Calculated properties

surface reaction CH₃OH(ads) + F(ads) → CH₃O(ads) + HF(ads) on Ir(211) bearing 12.8 preadsorbed F per nm², periodic surface cell of 1.09 square nanometres / r²SCAN+rVV10//rev-vdW-DF2 (remark: not checked against measurements; the layer rearranges into a higher form than its reference, and a lower one may exist; an adsorbed state may be short-lived) / ΔE of reaction with adsorbates at infinite separation -0.38 eV